DFT results

The reaction O-H* + Hf(NMe2)4 → O-Hf(NMe2)3* + HNMe2 (first ligand exchange) on hydroxylated monoclinic HfO2(-111) with 2.3 terminal and 2.3 bridging OH/nm² (surface cell area 1.31 nm²) was studied in r²SCAN+rVV10, where its Bader charge on the reacting Hf atom in the transition state equals 2.55 e and its Bader charge on the reacting N atom in the transition state equals -1.19 e.
Within r²SCAN+rVV10, the reaction N-Hf(NEtMe)3* + NH3 + NH3 → N-Hf(NH2)(NEtMe)2* + HNEtMe + NH3 (co-reactant's ligand exchange; following N-H* + Hf(NEtMe)4 → N-Hf(NEtMe)3* + HNEtMe; the grafted Hf is bonded to one NH and one NH2 of the surface) on β-Si3N4(0001) with mixed NH2 (6.0 per nm²) and NH (6.0 per nm²) termination (surface cell area 1.50 nm²) is found to have a Bader charge on the reacting Hf atom in the transition state of 2.48 e.